{"formula": "tetragonal BaCa2Os4Si4", "sg": "I4mm, #107", "xc": "r²SCAN", "net moment [μB per atom]": 0.00}
{"formula": "chalcopyrite BeP2Si", "xc": "HSE", "net moment [μB per atom]": 0.00}
{"formula": "triclinic Li5Ag3Be4F16·4H2O", "sg": "P1, #1", "xc": "r²SCAN", "net moment [μB per atom]": 0.00}
{"formula": "triclinic BBr6I2NdY", "sg": "P1, #1", "xc": "r²SCAN", "remark": "4f moments left out", "net moment [μB per atom]": 0.00}